Simulation summary

Crystal  Space group  Method  Volume [Å³/atom]
GaB3As4  R3m, No. 160  DFT (LDA)  15.3